Calculated properties

Compound & Symmetry & Functional & ρ [g/cm^3] & Mean distance to the closest neighbouring atom [Å] & Unit-cell parameter a [Å] & Cell length b [Å] & c [Å] & Interaxial angle β in the conventional cell [°] \\
\hline
GaB$_{3}$P$_{3}$Sb & Cm & r²SCAN & 4.330 & 2.040 & 13.07 & 3.451 & 6.067 & 117.4 \\